Formula & Space group & Case & Functional & Remark & Result & observed \\
\hline
B$_{4}$HfSc & No. 51 & (111) face & DFT-r2SCAN & - & surface energy σ 2.97 J/m² & - \\
NbReTa & No. 107 & (103) face & DFT-PBEsol & - & surface energy σ 3.03 J/m² & - \\
Cd$_{5}$Pd$_{5}$Sb & No. 107 & (001) face & r2SCAN+rVV10 & - & surface energy σ 0.47 J/m² & - \\
(C$_{2}$H$_{6}$)(CH$_{4}$)(HCl)$_{2}$(PBrF$_{2}$) & No. 1 & (111) face & r2SCAN+rVV10 & perhaps lowered by a distortion & surface energy σ 0.09 J/m² & - \\
B$_{4}$CrMo$_{3}$Na$_{4}$P$_{16}$Si$_{4}$ & No. 160 & temperature: 300 & Boltzmann equation in PET-MAD, on a structure that the potential relaxed and DFT didn't & - & orientationally averaged κ$_{ph}$ at T = 300 K from the BTE with MLIP force constants 10.31 W m-1 K-1; lattice thermal conductivity along the most conductive direction at 300 K from the Boltzmann transport equation with a machine-learned potential 14.29 W m-1 K-1; lattice thermal conductivity along the least conductive direction at 300 K (BTE, machine-learned potential) 2.34 W m-1 K-1; ratio of maximum to minimum directional lattice thermal conductivity at 300 K from the Boltzmann transport equation with a machine learning interatomic potential 6.10; mean phonon thermal conductivity κ$_{ph}$ at 300 K for isotopically pure material (Boltzmann transport, machine-learned force field) 10.95 W m-1 K-1; mode-averaged relative phonon linewidth ⟨Γ/ω⟩ (MLFF + BTE, 300 K) 0.58 % & - \\
BiSb$_{3}$Zn$_{2}$ & No. 14 & - & DFT-r2SCAN & - & bulk modulus B 41 GPa & - \\
Bi$_{2}$La$_{2}$O$_{3}$Ti$_{2}$ & No. 139 & - & DFT-r2SCAN & - & density ρ 7.64 g/cm³; formation energy with respect to competing phases 11 meV per atom; cohesion energy 5.71 eV/atom; DOS at E$_{F}$ 0.04 per eV per atom & - \\
Al$_{20}$Nb$_{3}$Ti & No. 149 & - & DFT-r2SCAN & - & V/N 16.0 Å³/atom & - \\
O$_{9}$Te$_{3}$Tl$_{4}$ & No. 146 & - & DFT-HSE06 & - & calculated smallest direct band-gap energy E$_{g}$,dir 3.52 eV; calculated E$_{g}$^SOC 3.33 eV; density ρ 6.59 g/cm³; formation energy with respect to competing phases 40 meV per atom & - \\
Mg$_{4}$N$_{4}$Zr & No. 2 & - & DFT-r2SCAN & - & fraction of the positive contribution to thermal expansion canceled by modes with negative Grüneisen parameters at 300 K (r2SCAN) 0.00 %; r2SCAN full-QHA average linear CTE at 300 K 8.6 10⁻⁶/K & - \\
N$_{2}$Sc$_{3}$Zn & No. 194 & - & r2SCAN, for the best-conducting or the mean polarisation & - & ħω_p of the lowest plasmon (most conductive polarisation or polarisation average) 2.13 eV & - \\
InAl2Sb3 & P3m1 & - & r2SCAN+rVV10 & - & calculated band-gap energy 1.16 eV & - \\
BeCo2O4 & Fd-3m & temperature: 300 & r2SCAN+U & - & κ$_{ph}$ ∥ c (300 K, BTE, r2SCAN with Hubbard U) 78.52 W m-1 K-1 & - \\
GaH$_{2}$SbTi$_{6}$ & No. 139 & - & DFT-r2SCAN & - & site magnetic moment (max.) 0.40 Bohr magnetons; magnetic polarization J 0.00 T; absolute spin polarisation at the Fermi level 0.00 %; E(lowest non-FM order) − E(FM) -14.8 meV per magnetic atom & - \\
ordered In$_{0.5}$Ga$_{0.5}$P & No. 160 & - & DFT-HSE06 & - & calculated smallest direct band-gap energy E$_{g}$,dir 1.59 eV; calculated E$_{g}$^SOC 1.55 eV; density ρ 4.45 g/cm³; formation energy with respect to competing phases 39 meV per atom & In0.5Ga0.5P (alloy, F-43m): band gap 1.92 eV (298 K, totally disordered alloy, near 1:1 Ga:In); In0.5Ga0.5P (phase not stated): band gap 1.83 eV (p-type) \\
low-temperature phase MnBi & P63/mmc & (11-22) surface & DFT-r2SCAN & - & vacuum work function 4.19 eV & - \\
chalcopyrite BCuSe$_{2}$ & No. 122 & - & HSEsol & - & heat of formation -0.27 eV/atom & - \\
MnNi$_{2}$S$_{3}$ & No. 194 & - & DFT-r2SCAN & - & V/N 15.0 Å³/atom & - \\
HfO$_{8}$W$_{2}$ & No. 164 & - & HSE06 with spin-orbit coupling where it matters, averaged at 300 K, over all directions & - & ⟨m$_{h}$*⟩ (HSE06) 4.63 m_0 & - \\
AgScSe$_{2}$ & No. 160 & element: Ag & r2SCAN+rVV10, harmonic & - & lowest zone-centre optical mode frequency calculated with r2SCAN (negative if imaginary) 48 cm-1; highest Γ-point phonon frequency without LO-TO splitting (r2SCAN) 286 cm-1; minimum r2SCAN phonon frequency at cell-doubling zone-boundary points (negative if imaginary) 14 cm-1; r2SCAN imaginary soft-mode frequency (most negative value, 0 if none) 0 cm-1; upper limit of the r2SCAN phonon spectrum 310 cm-1; r²SCAN mean phonon frequency 139 cm-1 & - \\
AgCdRbTe$_{2}$ & No. 119 & (103) face & r2SCAN+rVV10 & may be polar & surface energy σ 0.36 J/m² & - \\
As$_{4}$BaCs$_{4}$O$_{12}$Sr$_{3}$ & No. 146 & temperature: 300 & DFT-HSE06 & - & phonon thermal conductivity along c at 300 K from Boltzmann transport calculations with the HSE06 hybrid functional 0.42 W m-1 K-1 & - \\
AgGaGe$_{2}$P$_{4}$ & No. 82 & temperature: 300, grain: 50 & DFT-r2SCAN & - & κ$_{L}$ along c at 300 K (r2SCAN-BTE) 16.97 W m-1 K-1; bulk-normalised phonon thermal conductivity κ$_{ph}$/κ$_{ph}$,bulk at grain size d = 50 nm and T = 300 K (r2SCAN) 27 % & - \\
Al$_{4}$Ga$_{3}$ & No. 166 & - & DFT-r2SCAN & - & magnetic moment per atom 0.00 μ_B/atom & - \\